Task: estimate the PBE result for TiWAl2 (space group Pmmm).
Answer: density of states within about 0.2 eV of the Fermi level 0.510 states/eV per atom and mean Fermi velocity 4.182 10⁵ m/s

Task: estimate the PBEsol result for cubic Ni3Pt (space group Pm-3m) (on the lattice of Ni3Fe).
Answer: density of states within about 0.2 eV of the Fermi level 1.621 states/eV per atom, spin polarisation near the Fermi level -46.65 %, shear modulus (Hill average) 138.1 GPa, Young's modulus (Hill average) 368.0 GPa, elastic constant C11 473.3 GPa and elastic constant C12 312.9 GPa

Task: estimate the PBE result for ZrTaVSi6 (space group P2) (+1.5% uniaxial strain along [010]).
Answer: density of states within about 0.2 eV of the Fermi level 0.292 states/eV per atom, energy relative to the unstrained cell 3.854 meV/atom and uniaxial stress, positive in tension 5.641 GPa

Q: What does PBEsol give for orthorhombic Fe4Co3Ni (space group Pmm2) (-1% biaxial strain in the (010) plane)?
A: The density of states within about 0.2 eV of the Fermi level is 1.145 states/eV per atom, the spin polarisation near the Fermi level is -31.13 %, the largest spin moment on one atom is 2.485 μB and the mean in-plane stress, positive in tension is -4.617 GPa.

Task: estimate the LDA+SOC result for AgInGa2C2 (space group P-3m1) (at 3 GPa).
Answer: density of states within about 0.2 eV of the Fermi level 0.263 states/eV per atom

Q: What does PBE give for orthorhombic V2ZrTiN4 (space group Pmm2)?
A: The density of states within about 0.2 eV of the Fermi level is 0.613 states/eV per atom.

Task: estimate the PBE result for SiC (space group Cm).
Answer: density of states within about 0.2 eV of the Fermi level 0.155 states/eV per atom

Q: What does PBE+D3 give for orthorhombic CuBiSe2 (space group Pmmn)?
A: The density of states within about 0.2 eV of the Fermi level is 0.220 states/eV per atom.

Task: estimate the PBE result for rhombohedral Ti4CrFe2Ir (space group R3m).
Answer: density of states within about 0.2 eV of the Fermi level 0.607 states/eV per atom, spin polarisation near the Fermi level -32.06 % and largest spin moment on one atom 0.368 μB

Task: estimate the PBEsol result for Li2PbSi (space group P63/mmc) (at 2 GPa) (remark: doubtful).
Answer: density of states within about 0.2 eV of the Fermi level 0.343 states/eV per atom

Task: estimate the optB88-vdW result for cubic In4P3N (space group P-43m) (remark: doubtful).
Answer: density of states within about 0.2 eV of the Fermi level 0.035 states/eV per atom

Q: What does vdW-DF-cx give for rhombohedral Mn2Ni4CdGa (space group R-3m) (on the lattice of Mn2Ni4InGa)?
A: The density of states within about 0.2 eV of the Fermi level is 0.743 states/eV per atom, the spin polarisation near the Fermi level is -36.90 % and the largest spin moment on one atom is 3.445 μB.

Task: estimate the RPBE result for monoclinic Ta2NbCN2 (space group Pm) (+1.5% biaxial strain in the (100) plane).
Answer: density of states within about 0.2 eV of the Fermi level 0.235 states/eV per atom

Q: What does LDA give for TaPtSe4 (space group C2/m) (at 2 GPa)?
A: The density of states within about 0.2 eV of the Fermi level is 0.570 states/eV per atom.

Task: estimate the PBEsol result for Hf2WMoN4 (space group C2/m) (at 4.5 GPa).
Answer: density of states within about 0.2 eV of the Fermi level 0.237 states/eV per atom

Q: What does LDA give for orthorhombic Ba3Al2Si2 (space group Immm) (+1% biaxial strain in the (001) plane)?
A: The density of states within about 0.2 eV of the Fermi level is 0.468 states/eV per atom.

Q: What does PBEsol give for HfZrCN (space group R3m) (-2.25% biaxial strain in the (0001) plane)?
A: The density of states within about 0.2 eV of the Fermi level is 0.241 states/eV per atom, the mean Fermi velocity is 8.362 10⁵ m/s, the energy relative to the unstrained cell is 21.36 meV/atom and the mean in-plane stress, positive in tension is -13.03 GPa.

Task: estimate the LDA result for Zr2NbN3 (space group P-3m1).
Answer: density of states within about 0.2 eV of the Fermi level 0.366 states/eV per atom

Q: What does LDA give for WAg (space group Cmmm)?
A: The density of states within about 0.2 eV of the Fermi level is 0.628 states/eV per atom and the mean Fermi velocity is 5.849 10⁵ m/s.

Task: estimate the r²SCAN result for tetragonal LaRhGe3 (space group I4mm) (+1% biaxial strain in the (001) plane).
Answer: density of states within about 0.2 eV of the Fermi level 0.331 states/eV per atom, energy relative to the unstrained cell 2.146 meV/atom and mean in-plane stress, positive in tension 1.748 GPa

Task: estimate the r²SCAN result for rhombohedral CdNiSe2 (space group R3m) (-0.8% biaxial strain in the (0001) plane).
Answer: density of states within about 0.2 eV of the Fermi level 0.441 states/eV per atom, mean Fermi velocity 3.622 10⁵ m/s, spin polarisation near the Fermi level -32.51 % and largest spin moment on one atom 1.146 μB

Task: estimate the LDA result for orthorhombic AuCuO4 (space group Amm2).
Answer: density of states within about 0.2 eV of the Fermi level 0.571 states/eV per atom

Task: estimate the PBEsol result for MnFePdNi5 (space group Immm) (+2.4% biaxial strain in the (010) plane).
Answer: density of states within about 0.2 eV of the Fermi level 0.760 states/eV per atom, spin polarisation near the Fermi level -40.42 %, largest spin moment on one atom 3.263 μB, energy relative to the unstrained cell 15.56 meV/atom and mean in-plane stress, positive in tension 8.968 GPa

Q: What does PBEsol give for L12 Ni3Fe?
A: The density of states within about 0.2 eV of the Fermi level is 0.724 states/eV per atom, the spin polarisation near the Fermi level is -59.13 % and the largest spin moment on one atom is 2.928 μB.
When Ni3Fe (Pm-3m) is measured, the ordered moment is 2.97 μB (Cu3Au type, for Fe, ordered, neutron diffraction).